Calculated properties

surface-bound Mo(NH)(CO)3 on (001)-oriented, Mo/N-terminated beta-phase Mo2N was studied in RPBE//rev-vdW-DF2 (remark: the same calculation in rev-vdW-DF2 missed its lab check), where its formation energy E_f with respect to solid molybdenum and gaseous CH4, H2O, NH3 and H2 equals 5.21 eV.
IrF2 on N/Ir(211) at an N precoverage of 3.7 atoms/nm² (1.09 nm² cell) was studied in rev-vdW-DF2 (remark: this method missed its lab check on clean surfaces; an adsorbed state may be short-lived), where its formation energy (reference species: Ir(s), HF(g), H2(g)) equals 0.48 eV and its change in E_ads with respect to the pristine surface (positive = less strongly bound) equals 0.28 eV.
Within r2SCAN, interstitial F in amorphous In-Ga-Zn oxide (In:Ga:Zn = 3:1:2) (at a site where it rests at charge -1 as a fluoride ion, with F bonded to In at 2.26 Å, In at 2.27 Å, In at 2.48 Å, Fermi level at the conduction band minimum, against ½F2) (remark: a learned potential made the glass; not checked against measurements; one site in one model; includes a lasting rearrangement of the glass) is found to have a formation energy of the defect in the -1 charge state of -2.84 eV.
atomic hydrogen on the nickel/silicon-terminated (111) face of NiSi precovered with silicon at 13.0 atoms/nm² (1.54 nm² cell) was studied in r²SCAN+rVV10//rev-vdW-DF2 (remark: the same calculation in rev-vdW-DF2 missed its lab check on clean surfaces; the search may have missed a lower arrangement of the layer), where its formation energy relative to H2(g) equals -0.69 eV.
Within rev-vdW-DF2, Ta(CH3)2Cl2 adsorbed on N-terminated ε-TaN(10-11) (remark: this method missed its lab check; some starts fell apart, so it may be short-lived) is found to have an energy of formation from Ta(s), CH4(g), HCl(g) and H2(g) of -3.41 eV.
amorphous indium gallium zinc oxide (In:Ga:Zn = 10:1:1 in atomic ratio) with interstitial fluorine (at a site where it rests at charge -1 as a fluoride ion, with F bonded to Zn at 2.05 Å, In at 2.33 Å, In at 2.35 Å, Fermi level at the conduction band minimum, against ½F2) was studied in HISS (remark: a learned potential made the glass; not checked against measurements; one site in one model), where its formation energy of the defect in the -1 charge state equals -3.22 eV.
Within r2SCAN, an interstitially incorporated O2 molecule in amorphous indium-zinc oxide (In:Zn molar ratio of 1:3) (at a site beside a void where it rests at charge -1 as a superoxide ion, with O bonded to Zn at 2.15 Å, Zn at 2.31 Å, and O bonded to Zn at 2.06 Å, Zn at 2.21 Å, Fermi level at the conduction band minimum, against O2 gas) (remark: a learned potential made the glass; not checked against measurements, and a related check on crystals missed; without dispersion; one site in one model; in a larger cell the conduction band may take its electrons) is found to have a formation energy of the defect in the -2 charge state of 0.22 eV.
Within RPBE//rev-vdW-DF2, Ru(hfac) adsorbed on Ru(0001) (hfac: hexafluoroacetylacetonate) (remark: the same calculation in rev-vdW-DF2 missed its lab check) is found to have a formation energy E_f with respect to solid ruthenium and gaseous H2O, CH4, HF and H2 of 12.73 eV.
Within HSE06, one Cl atom replacing one O atom in a-InGaZnO4 at a reduced density of 4.75 g/cm³ (at an O site originally bonded to Zn at 2.06 Å, In at 2.07 Å, In at 2.09 Å, Fermi level at the conduction band minimum, against ½Cl2 and ½O2) (remark: a learned potential made the glass; not checked against measurements; one site in one model; the ion has left its site, so it's more like an interstitial near a neutral vacancy) is found to have a formation energy of the defect in the -1 charge state of 0.81 eV.
SiBrN(CH3)2 adsorbed on Si-terminated NbSi2(10-12) was studied in optB88-vdW//rev-vdW-DF2 (remark: the same calculation in rev-vdW-DF2 missed its lab check), where its formation energy with respect to gaseous CH4, NH3, SiH4, HBr and H2 equals -0.77 eV.
Within DD-PBE0, the N-for-O substitution in amorphous In-Zn oxide with 2 In to every 1 Zn (at an O site originally bonded to Zn at 1.96 Å, Zn at 2.04 Å, In at 2.13 Å, In at 2.20 Å, Fermi level at the conduction band minimum, against ½N2 and ½O2) (remark: a learned potential made the glass; not checked against measurements, and a related check on crystals missed; a single hole may be bound too weakly; one site in one model) is found to have a formation energy of the defect in the 0 charge state of 4.99 eV.
Within HSE06, F on O's site in amorphous In-Ga-Zn oxide (In:Ga:Zn = 1:3:2) (mean over sites, Fermi level at the conduction band minimum, against ½F2 and ½O2) (remark: a learned potential made the glass; not checked against measurements) is found to have a formation energy of the defect in the +1 charge state of -0.19 eV.